First-principles data

ZrS in I4$_{1}$md, #109
functional: r2SCAN
calculated energy band gap: 0.2 eV
measured: ZrS (NaCl type, Fm-3m): band gap = 0 eV (a metal, no gap)

(111)-oriented Hf$_{6}$Al$_{2}$N surface in Fm$\bar{3}$m, #225, 15.0 Å thick film
functional: r2SCAN
calculated energy band gap: 0.0 eV